Computed values

[DD-PBE0 on HSE06 geometries] monoclinic zirconia (P2_1/c), Al-F pair (Al_Zr–F_i), charge -1, spin 1/2, about C1 symmetry, nucleus: Zr with 8 O at 2.05 to 2.36 Å, 2.23 Å from the atom with the most spin (remark: this charge is never the stable one; the isotropic part is numerically unsure by about 3 MHz; the isotropic part lacks core polarization): ⁹¹Zr Fermi contact term A_iso = 12.9 MHz
[r2SCAN on HSE06 geometries] β-Ga2O3 (C2/m), Li on Ga's site next to Zr on Ga's site, charge +1, spin 1, on the Ga site with 4 O at a mean 1.84 Å and the Ga site with 6 O at a mean 2.00 Å, about C1 symmetry, nucleus: Zr with 6 O at 2.03 to 2.17 Å, part of the defect, 4.85 Å from the atom with the most spin (remark: the isotropic part is numerically unsure by about 3 MHz; the isotropic part lacks core polarization; in a test radical the isotropic part was over 25% off the all-electron value): ⁹¹Zr Fermi contact term A_iso = 0.01 MHz